Within HSE06, an O-on-C substitution in Ta$_{3}$CN$_{2}$ [P$\bar{6}$m2] (substituted fraction x = 1/8) is found to have a ΔE$_{sub}$ of -4.2 eV.
Within optB88-vdW, a Sr-on-Ba substitution (site 3 of 3) in SnPd$_{2}$Ba$_{5}$ [Fmmm] (substituted fraction x = 1/20) (remark: doubtful: it includes the strain energy of another functional's geometry) is found to have a ΔE$_{sub}$ of -0.1 eV.
Within SevenNet-0 (machine-learned potential), Cd substituting for Al in TiMo5Al2 [P-4m2] (1 in 8) is found to have a ΔE$_{sub}$ of 1.6 eV.
Within HSE06, a Cu-on-Au substitution in AuPdLa$_{2}$Mg$_{4}$ [Amm2] (substituted fraction x = 1/4) (remark: doubtful: it includes the strain energy of another functional's geometry) is found to have a ΔE$_{sub}$ of 1.4 eV.
Zn substituting for Al (site 6 of 6) in Al6N2P3As [Cm] (1 in 18) was studied in GGA-PBEsol, where its ΔE$_{sub}$ equals 1.2 eV.
An Au-on-Al substitution in zinc blende aluminum nitride (substituted fraction x = 1/16) was studied in r2SCAN+rVV10, where its ΔE$_{sub}$ equals 8.4 eV.
A Mg-on-Ti substitution in VTiMnSe$_{4}$ [P1] (substituted fraction x = 1/4) was studied in LDA (remark: doubtful: it includes the strain energy of another functional's geometry), where its ΔE$_{sub}$ equals 1.1 eV.
Sc substituting for Hf in HfTiP [P31m] (1 in 9) was studied in SevenNet-0 (machine-learned potential), where its ΔE$_{sub}$ equals 0.0 eV.